Computed values

AgZrHf (110) surface (I4mm), 4.5 Å film by r²SCAN => mean distance to the nearest neighbour 2.810 Å, distance between the film's outermost nuclei 2.101 Å, shortest distance between two atoms 2.787 Å
BiSnAg (110) surface (I4mm), 11.9 Å film by r²SCAN => mean distance to the nearest neighbour 2.908 Å, distance between the film's outermost nuclei 9.734 Å, shortest distance between two atoms 2.813 Å